Calculated properties

Crystal, Space group, Method, Magnetization M [μB per atom]
LaAl₄Si₃, #148, r2SCAN, 0.00